When Sn3Ge7Pb2 [Cm] is calculated with optB88-vdW, the volume is 30 Å³/atom.
When NaZn4As3 [R-3m] (-0.8% uniaxial strain parallel to [11-20]) is calculated with WC (remark: doubtful: the gap is so narrow that the bands may be crossed or inverted), the theoretical smallest direct gap is 0.090 eV.
When InGaB2As4 [Cm] is calculated with LDA, the volume is 18 Å³/atom.
When Ti4MnSe8 [C2/m] is calculated with PBEsol, the net moment is 0.3 μB/atom.